DFT results

r2SCAN+rVV10 on r2SCAN geometries gives the recoil ejection of S from the surface of monolayer of MoS2, with one top S in 16 missing (kick along the outward normal to the S atom, which has 3 S-Mo bonds to the surface and is outermost, 1.40 nm² cell at 0 K) (remark: not checked against measurements) an energy required to fully detach neutral S without re-optimisation of any atomic positions of 6.30 eV.
RPBE on r2SCAN geometries gives the recoil ejection of Cl from the surface of Si(111) with an on-top H monolayer (one per top Si) in which Cl replaces H at an areal density of 5.2 nm⁻² (kick along the outward normal to the Cl atom, which has 1 Cl-Si bond to the surface and is outermost, 1.15 nm² cell at 0 K) (remark: the same calculation in r2SCAN missed its lab check on differences between elements' cohesive energies) an energy required to fully detach neutral Cl without re-optimisation of any atomic positions of 3.78 eV.